| Formula | Symmetry | Theory | Cell volume per atom [Å^3/atom] |
|---|---|---|---|
| monoclinic BaBiKO6W | No. 11 | r2SCAN meta-GGA | 15.8 |